reaction cyclo[CH(SiCl)CHCHCHCH]* → (Cp)* + SiCl* on Ni/Si-terminated NiSi(010) (axes b < a < c) by harmonic transition-state theory on RPBE//rev-vdW-DF2 -> log10 of the rate constant of the forward reaction in s⁻¹ at 200 °C 7.7, log10 of the rate constant of the forward reaction in s⁻¹ at 300 °C 8.8, log10 of the rate constant of the forward reaction in s⁻¹ at 400 °C 9.5, log10 of the reverse rate constant in s⁻¹ at 300 °C, per site at unit coverages 4.7
amorphous InZnO_x (In/Zn = 1/3), O atom (bonded to 2 In and 2 Zn; 3.07 Å from the defect) at an O vacancy holding two H (charge +2; as one H on metal and a hydroxyl; the missing O was bonded to 1 In and 3 Zn; nearest metals Zn at 2.0 Å, Zn at 2.3 Å, Zn at 2.4 Å, In at 2.4 Å and Zn at 3.2 Å) by r2SCAN (remark: not checked against measurements; a learned potential made the glass; without the cell's charged background, about 0.2 eV higher per unit of positive charge; with the core hole its sign may differ) -> initial-state contribution to the O 1s binding energy shift from the average over O atoms in the defect-free film 0.29 eV, defect-induced initial-state shift in the O 1s binding energy of the same atom 0.21 eV
an adatom of Cl on free-standing monolayer 2H-MoS2 by HSE06 (remark: not checked against measurements) -> binding energy of the free neutral atom to the sheet (positive if bound) 0.53 eV
gaseous CH2OMe, name: methoxymethyl radical by ωB97M-V//ωB97X-D3(BJ) (remark: not checked against measurements) -> IP_vert 7.60 eV, adiabatic electron affinity (AEA) for forming the rearranged anion 1.77 eV, VDE of the rearranged anion 1.72 eV
H-terminated Ge(110) (one H per surface Ge atom), etch step (*Ge)(*GeH)2GeH + HF(g) + H2O(g) → (*Ge)(*GeH)2GeF + H2(g) + H2O(g) (HF replacing H, with H2O as the proton's relay), supercell cross-section 1.36 nm² by transition-state theory on HSE06-D3(BJ)//r²SCAN+rVV10 (remark: r2SCAN+rVV10 missed its lab check on barriers) -> base-10 logarithm of the first-order rate constant in s⁻¹ for reaction of the adsorbed reactant at 25 °C -15.5, base-10 logarithm of the first-order rate constant in s⁻¹ for reaction of the adsorbed reactant at 250 °C -4.2, base-10 logarithm of the first-order rate constant in s⁻¹ for reaction of the adsorbed reactant at 600 °C 1.8
missing O atom with 2 H atoms added, near the boundary of amorphous HfO<sub>2</sub> on amorphous InGaZnO<sub>4</sub>, 0.8 angstroms inside the InGaZnO<sub>4</sub> (amorphous) from interface 1 by HISS (remark: one site in one model; the glass itself may hold the carrier; the passivant doesn't stay bonded at the defect; includes a wider rearrangement of the stack; the same calculation in HSE06 missed its lab check) -> (+4/+2) charge transition level above the a-InGaZnO<sub>4</sub> VBM 3.45 eV
substrate-free Hf<sub>0.5</sub>Zr<sub>0.5</sub>O<sub>2</sub> film with a thickness of 6 cation layers, cut parallel to the (001) plane of the polar Pca21 crystal, polarization along c, Hf and Zr on alternating planes, (1×2) surface cell of 53 Å² with 2 OH⁻ bound to the positive side and 2 H⁺ to the negative side by r²SCAN+rVV10 (remark: not checked against measurements) -> relaxation of the metal-layer spacing d_1,2 compared with the bulk crystal (first layer on the positive side of the polarization) -4.5 %, relaxation of the metal-layer spacing d_2,3 compared with the bulk crystal (first layer on the positive side of the polarization) -0.4 %, relaxation of the metal-layer spacing d_3,4 compared with the bulk crystal (first layer on the positive side of the polarization) -0.6 %, relaxation of the metal-layer spacing d_4,5 compared with the bulk crystal (first layer on the positive side of the polarization) 0.6 %, relaxation of the metal-layer spacing d_5,6 compared with the bulk crystal (first layer on the positive side of the polarization) 1.2 %
amorphous In-Zn oxide (In:Zn = 1:2), Zn atom (neighbours O at 1.86, 1.94, 1.98 and 2.23 Å; nearest metal Zn at 2.79 Å; 2.59 Å from the defect) at interstitial H (charge +1; as a hydroxyl; nearest metals Zn at 2.4 Å, Zn at 2.6 Å, Zn at 2.6 Å, In at 2.7 Å and Zn at 2.8 Å) by LAK ΔSCF on r²SCAN geometries (remark: not checked against measurements; a learned potential made the glass; without the cell's charged background, about 0.2 eV higher per unit of positive charge) -> ΔBE(Zn 2p) relative to the Zn mean in the defect-free film 0.53 eV
the gas-phase ion-pair formation e⁻ + NEtMe2 → NMe2⁻ + C2H5⁺ + e⁻, parent molecule: ethyldimethylamine by ωB97M-V//ωB97X-D3(BJ) (remark: not checked against measurements) -> 0 K thermochemical limit for the reaction 10.78 eV
Mo(110) with a (2×1) overlayer of 0.5 ML O in threefold hollow sites, reaction Ru(dmbd)(CO)3 → C9H9O3Ru* + H* (by C-H scission, on the surface's metal atoms; Ru(dmbd)(CO)3 = tricarbonyl(2,3-dimethylbutadiene)ruthenium), 1.12 nm² slab cell, gas phase at 10 Pa by transition-state theory on r²SCAN+rVV10 (remark: this method missed its lab check on sticking probabilities; includes a rearrangement of the surface; with estimated vibrations) -> activation energy of the reaction from the adsorbed state, from the local Arrhenius slope at 250 °C 1.80 eV, log10 of the prefactor of the reaction from the adsorbed state in s⁻¹ at 250 °C 13.2, log10 of the first-order rate constant for reaction of the adsorbed species, in s⁻¹, at 250 °C -4.1
the gas-phase reaction Ta(O)Et3 → Ta(O)HEt2 + C2H4 by ωB97M(2)//ωB97M-V (remark: not checked against measurements; the saddle lies below the separated products) -> enthalpy of activation at 298 K (one step) 113.0 kJ/mol
InP (F-43m) with Se on 3.12% of the P sites (6.1×10²⁰ cm⁻³), periodic array of neutral dopants, at the undoped r2SCAN+rVV10 lattice, no spin-orbit coupling by r2SCAN (remark: not checked against measurements) -> ΔE<sub>V</sub> on doping (host-core aligned) -0.059 eV, valence-band-edge spectral weight after doping 99 %, Se character at the top of the valence band 1.5 %, ΔE<sub>C</sub> on doping (host-core aligned) -0.082 eV, spectral weight retained by the conduction band edge 98 %, projection of the CBM state onto Se 1.5 %
non-crystalline In–Ga–Zn oxide with [In]:[Ga]:[Zn] = 2:3:1, In atom (bonded to 6 O at 2.08 to 2.30 Å), quenched structure 1, no defects by r²SCAN with semicore states (remark: such values missed their lab check, which had only other elements; a learned potential made the glass) -> ¹¹⁵In quadrupole coupling C_Q (eQV_zz/h) -292 MHz
reaction RuCp2* → Ru(cyclo[CCHCHCHCH])(Cp)* + H* on Ru(0001) precovered with 1.9 (Cp) per nm², cell cross-section 1.59 nm^2 by r²SCAN+rVV10//rev-vdW-DF2 (remark: the same calculation in rev-vdW-DF2 missed its lab check on clean surfaces' barriers; the top lies below the separated reactants or products) -> activation energy from the adsorbed reactant -0.06 eV
Cu–F bond cleavage in adsorbed CuF on Cu(111), leaving Cu* and F* by RPBE//rev-vdW-DF2 (remark: this method puts whole depositions too far uphill) -> energy of reaction with all species adsorbed separately 0.12 eV
substrate-free ZrO<sub>2</sub> film with a thickness of 8 cation layers, cut parallel to the (011) plane of the polar Pca21 crystal, slab at -1.5% equibiaxial strain, polar axis along [001], coverage of 1 OH⁻ (positive face) and 1 H⁺ (negative face) per 37 Å² by HSE06 on r²SCAN+rVV10 geometries (remark: this method missed its lab check; sensitive to the arrangement of H; the k-mesh can miss a band edge) -> ionization energy (IE) from the bulk VBM at the face with positive polarization charge 8.01 eV, IE from the bulk valence band edge (P⁻ face) 6.96 eV